Calculated properties

Q: What does HISS give for a neutral Ga antisite on the vanadium site (site 1 of 2) in V<sub>5</sub>RuGa<sub>2</sub> (space group P-4m2) (32-atom cell)?
A: The density of states within about 0.4 eV of the Fermi level is 0.450 states/eV per atom.

Task: estimate the r2SCAN result for ordered V<sub>3</sub>Mo<sub>0.5</sub>W<sub>0.5</sub>Mn<sub>4</sub> (space group Fmmm).
Answer: density of states within about 0.4 eV of the Fermi level 0.607 states/eV per atom and energy of mixing from V3WMn4 and V3MoMn4 in the Pmmm structure 0.296 meV/atom